formula, system, method, remark, result
SiCl2SiCl3 adsorbed on Si-terminated CoSi2(111), -, rev-vdW-DF2, -, "shortest interfacial Si–Co bond, adsorbate Si to surface Co 2.30 Å; nearest-neighbor distance from adsorbate Si to surface Si 2.88 Å; max. Cl-Si bond length (adsorbate) 2.13 Å; Si-Si bond length of the adsorbed species 2.38 Å"
SiCl2SiCl3 adsorbed on the Co/Si-terminated CoSi(100) surface, -, rev-vdW-DF2, an adsorbate has partly split, "shortest interfacial Si–Co bond, adsorbate Si to surface Co 2.21 Å; nearest-neighbor distance from adsorbate Si to surface Si 2.77 Å; shortest interfacial Cl–Co bond, adsorbate Cl to surface Co 2.42 Å; shortest interfacial Cl–Si bond, adsorbate Cl to surface Si 2.51 Å; max. Cl-Si bond length (adsorbate) 2.27 Å; Si-Si bond length of the adsorbed species 2.92 Å"
SiH2(NMe2)2 adsorbed on bare Co(0001), "coverage 1.19 per nm², intact", r2SCAN+rVV10, "at best metastable, as a reacted form is lower in r2SCAN+rVV10", closest bonding distance of adsorbate Si to surface Co 2.24 Å; closest bonding distance of adsorbate N to surface Co 2.17 Å; closest bonding distance of adsorbate H to surface Co 1.58 Å; largest adsorption-induced change in Si-H bond length 0.250 Å; largest adsorption-induced change in Si-N bond length 0.095 Å; largest adsorption-induced change in C-N bond length 0.025 Å